Calculated properties

Q: What does RPBE give for Hf₇O₈N₄ (P1, #1) (compare: mixture)?
A: The volume calculated with the RPBE functional is 12.44 Å³ per atom and the formation energy computed using the RPBE functional is -2.564 eV/atom.

Q: What does GGA-PBE give for CsNaAg₄Te₃ (P4/mmm, #123)?
A: The net magnetic moment μ is 0.00 μB per atom.

Task: estimate the r²SCAN result for Ti₂Cu₃Al (P6₃/mmc, #194).
Answer: ΔH_f -0.28 eV/atom

Q: What does r2SCAN+rVV10 give for Cs₂OsCl₄F₂ (I4/mmm, #139)?
A: The compression modulus is 15 GPa.

Q: What does r²SCAN give for Rb₃ZnP₂H (Cm, #8)?
A: The net magnetic moment μ is 0.00 μB per atom.

Q: What does HSE give for Al2SnTe4 (P4/nbm)?
A: The calculated band gap is 1.13 eV.

Task: estimate the r²SCAN result for KTa(BO₃)₂ (R-3, #148).
Answer: net magnetic moment μ 0.00 μB per atom

Q: What does r²SCAN give for Y3ScO6 (P21/m)?
A: The calculated density is 4.78 g/cm^3, the formation energy with respect to competing phases is 72 meV atom⁻¹ and the energy of cohesion is 7.14 eV/atom.